Computed values

Sn2CaI6 (space group R-3m) by r2SCAN+rVV10 -> avg. Bader charge (Ca) 1.52 e, avg. Bader charge (Sn) 0.96 e, avg. Bader charge (I) -0.57 e
In3Au4La (space group R-3m) by r2SCAN -> avg. Bader charge (La) 1.70 e, avg. Bader charge (Au) -0.90 e, avg. Bader charge (In) 0.63 e
PdTeS (space group C2/m) by r2SCAN -> avg. Bader charge (Pd) 0.08 e, avg. Bader charge (Te) 0.18 e, avg. Bader charge (S) -0.26 e
ZrMn2Na3Se6 (space group C2/m) by r2SCAN -> avg. Bader charge (Na) 0.85 e, avg. Bader charge (Mn) 1.22 e, avg. Bader charge (Zr) 2.10 e, avg. Bader charge (Se) -1.18 e
Fe25Mo4 (space group I-43m) by r2SCAN -> avg. Bader charge (Mo) 0.39 e, avg. Bader charge (Fe) -0.06 e
PtY6Se4 (space group Cmcm) by r2SCAN -> avg. Bader charge (Y) 1.59 e, avg. Bader charge (Pt) -3.04 e, avg. Bader charge (Se) -1.63 e
NiCo5Fe2 (space group I4/mmm) by r2SCAN -> avg. Bader charge (Fe) 0.32 e, avg. Bader charge (Co) -0.07 e, avg. Bader charge (Ni) -0.30 e
BaSrAuZn (space group Amm2) by r2SCAN -> avg. Bader charge (Ba) 1.07 e, avg. Bader charge (Sr) 1.27 e, avg. Bader charge (Au) -1.60 e, avg. Bader charge (Zn) -0.74 e
MgH2Cl2 (space group C2/m) by r2SCAN+rVV10 -> avg. Bader charge (Mg) 1.74 e, avg. Bader charge (H) 0.00 e, avg. Bader charge (Cl) -0.87 e
MnBiNaSe3 (space group P2_1/m) by r2SCAN+rVV10 -> avg. Bader charge (Na) 0.87 e, avg. Bader charge (Bi) 1.16 e, avg. Bader charge (Mn) 1.00 e, avg. Bader charge (Se) -1.01 e
In4Cu3Ca8N5 (space group Immm) by r2SCAN -> avg. Bader charge (Ca) 1.40 e, avg. Bader charge (Cu) 0.13 e, avg. Bader charge (In) -0.67 e, avg. Bader charge (N) -1.78 e
CoZr4C2 (space group Cmcm) by r2SCAN -> avg. Bader charge (Zr) 1.56 e, avg. Bader charge (Co) -1.98 e, avg. Bader charge (C) -2.13 e
Sn5Te7 (space group P-3m1) by r2SCAN+rVV10 -> avg. Bader charge (Sn) 0.71 e, avg. Bader charge (Te) -0.51 e
Mg3CaBa2 (space group P4/mmm) by r2SCAN -> avg. Bader charge (Ba) 0.89 e, avg. Bader charge (Ca) 1.19 e, avg. Bader charge (Mg) -0.99 e
Be2Si2As3P (space group C2) by r2SCAN -> avg. Bader charge (Be) 1.58 e, avg. Bader charge (Si) 1.57 e, avg. Bader charge (As) -1.47 e, avg. Bader charge (P) -1.87 e
RhHf5Sb2 (space group I4/mcm) by r2SCAN -> avg. Bader charge (Hf) 1.11 e, avg. Bader charge (Rh) -2.11 e, avg. Bader charge (Sb) -1.73 e
2H-MoSe2 by r2SCAN+rVV10 -> avg. Bader charge (Mo) 1.06 e, avg. Bader charge (Se) -0.53 e
AuCuPd2Sc4 (space group R-3m) by r2SCAN -> avg. Bader charge (Sc) 1.59 e, avg. Bader charge (Pd) -1.68 e, avg. Bader charge (Cu) -1.23 e, avg. Bader charge (Au) -1.78 e
Al2CuLa (space group Cmcm) by r2SCAN -> avg. Bader charge (La) 1.40 e, avg. Bader charge (Cu) -2.01 e, avg. Bader charge (Al) 0.30 e
MnRuRhSb (space group F-43m) by r2SCAN -> avg. Bader charge (Mn) 0.84 e, avg. Bader charge (Ru) -0.58 e, avg. Bader charge (Rh) -0.68 e, avg. Bader charge (Sb) 0.42 e
Sr5Si2Bi (space group I4/mcm) by r2SCAN -> avg. Bader charge (Sr) 1.27 e, avg. Bader charge (Si) -1.93 e, avg. Bader charge (Bi) -2.16 e
ThPdTe2 (space group P3m1) by r2SCAN+rVV10 -> avg. Bader charge (Pd) -0.57 e, avg. Bader charge (Th) 1.98 e, avg. Bader charge (Te) -0.71 e
Sr2ZnNpS5 (space group Cmc21) by r2SCAN -> avg. Bader charge (Sr) 1.56 e, avg. Bader charge (Zn) 0.90 e, avg. Bader charge (Np) 2.02 e, avg. Bader charge (S) -1.21 e
IrMgLa2Sr (space group P4/mmm) by r2SCAN -> avg. Bader charge (Sr) 0.88 e, avg. Bader charge (La) 0.71 e, avg. Bader charge (Mg) 0.99 e, avg. Bader charge (Ir) -3.23 e
BiPt2La2 (space group P4/mbm) by r2SCAN+rVV10 -> avg. Bader charge (La) 1.55 e, avg. Bader charge (Pt) -1.31 e, avg. Bader charge (Bi) -0.49 e
MoNiP (space group P-62m) by r2SCAN -> avg. Bader charge (Mo) 0.81 e, avg. Bader charge (Ni) -0.01 e, avg. Bader charge (P) -0.80 e
C7H14INaO6 (space group C222_1) by r2SCAN+rVV10 -> avg. Bader charge (Na) 0.89 e, avg. Bader charge (H) 0.20 e, avg. Bader charge (C) 0.57 e, avg. Bader charge (O) -1.17 e, avg. Bader charge (I) -0.66 e
Co2Sr4BaN4 (space group P4/ncc) by r2SCAN -> avg. Bader charge (Ba) 1.31 e, avg. Bader charge (Sr) 1.39 e, avg. Bader charge (Co) 0.04 e, avg. Bader charge (N) -1.74 e
Nb2P3O12 (space group Pbcn) by r2SCAN -> avg. Bader charge (Nb) 2.87 e, avg. Bader charge (P) 3.92 e, avg. Bader charge (O) -1.46 e
δ-Y2S3 by r2SCAN -> avg. Bader charge (Y) 2.05 e, avg. Bader charge (S) -1.36 e
Ga5Rh10Mn4Cr (space group R-3m) by r2SCAN -> avg. Bader charge (Cr) 1.01 e, avg. Bader charge (Mn) 0.87 e, avg. Bader charge (Rh) -0.72 e, avg. Bader charge (Ga) 0.54 e
BiAgK2F6 (space group P2_1/c) by r2SCAN -> avg. Bader charge (K) 0.90 e, avg. Bader charge (Ag) 0.79 e, avg. Bader charge (Bi) 2.20 e, avg. Bader charge (F) -0.80 e